{"compound": "InGeGaTe3", "space_group": "#107", "system": "biaxially strained by +2% in the (100) plane", "method": "r²SCAN+SOC", "remark": "doubtful: the average over energy may be far from the value at the Fermi level itself, and can even change the other way", "density of states within about 0.2 eV of the Fermi level [states/eV per atom]": 0.340}
{"compound": "InGaSe2Te", "space_group": "#8", "system": "-2.25% biaxial strain parallel to (001), zero out-of-plane strain", "method": "optPBE-vdW", "energy relative to the unstrained cell [meV/atom]": 9.742, "mean in-plane stress, positive in tension [GPa]": -2.382}
{"compound": "Ni2In3", "space_group": "#164", "system": "-1.6% uniaxial deformation along [11-20]", "method": "AM05", "density of states within about 0.2 eV of the Fermi level [states/eV per atom]": 0.333}
{"compound": "Ti3Pt3Ge2Pb", "space_group": "I-4m2", "method": "WC", "volume [Å³/atom]": 18.4}
{"compound": "ordered Ga0.8Al0.2N", "space_group": "#160", "method": "PET-OMAD-S (machine-learned potential)", "bulk modulus [GPa]": 183}
{"compound": "ordered Ge0.25Si0.75", "space_group": "#12", "method": "HISS", "calculated smallest direct gap [eV]": 1.692}
{"compound": "Ac2NTeI", "space_group": "#12", "method": "PET-MAD-S 1.6 (machine-learned potential)", "shear modulus (Hill average) [GPa]": 17.15, "Young's modulus (Hill average) [GPa]": 43.05, "highest zone-centre vibration of the computed cell [cm⁻¹]": 428.8, "Poisson's ratio (Hill average)": 0.255, "longitudinal speed of sound in a polycrystal [km/s]": 2.734, "transverse speed of sound in a polycrystal [km/s]": 1.567}
{"compound": "Al2GaP3Ge3S3", "space_group": "#157", "method": "HSE06+D3(BJ)", "hole mass (harmonic mean over directions) [m_e]": 0.359, "shear modulus (Hill average) [GPa]": 28.47, "Young's modulus (Hill average) [GPa]": 69.93, "highest zone-centre vibration of the computed cell [cm⁻¹]": 454.4, "energy of mixing from AlPGeS and GaPGeS in the P3m1 structure [meV/atom]": -2.325, "Poisson's ratio (Hill average)": 0.228}
{"compound": "niobia (Nb2O5)", "space_group": "#12", "method": "HSE12s", "calculated smallest direct gap [eV]": 4.386, "expt.": "Nb2O5 (orthorhombic, Pbam): band gap 3.5 eV"}
{"compound": "Sr2AlO3H", "space_group": "#107", "method": "MN12-L", "hole mass (harmonic mean over directions) [m_e]": 1.275}
{"compound": "Pb4CdSTe4", "space_group": "R-3m", "system": "at 8 GPa", "method": "DFT (LDA)", "remark": "without LO-TO splitting", "highest zone-center phonon frequency [cm-1]": 219}
{"compound": "La2NiN2", "space_group": "I4/mmm", "method": "MACE-MPA-0 (machine-learned potential)", "elastic constant C44 [GPa]": 24.04, "Poisson's ratio (Hill average)": 0.324, "longitudinal speed of sound in a polycrystal [km/s]": 4.545, "transverse speed of sound in a polycrystal [km/s]": 2.321, "elastic Debye temperature [K]": 301.0}
{"compound": "Pb2GeSSe2", "space_group": "#107", "method": "TASK", "calculated band gap [eV]": 1.59}
{"compound": "Li6S2Se", "space_group": "#139", "method": "DFT-PBEsol", "static dielectric constant": 7.6}
{"compound": "TiCoSi", "space_group": "#189", "system": "-1.2% uniaxial deformation along [11-20]", "method": "PET-MAD-S 1.6 (machine-learned potential)", "volume [Å³/atom]": 12.7}
{"compound": "IrNiCuAl3", "space_group": "#99", "method": "PET-OMat-S (machine-learned potential)", "bulk modulus [GPa]": 160}